Compound, System, Method, Remark, Binding energy (positive if bound) relative to 2 separate atoms of interstitial H 3.2 Å into the amorphous SiO2 (Fermi level at the CBM of monoclinic HfO2) [eV]
an O vacancy with added 2 H near the interface of monoclinic HfO2(001) on amorphous SiO2, 6.2 Å into the amorphous SiO2 from interface 1, HSE06, one site in one model; not checked against measurements, 0.46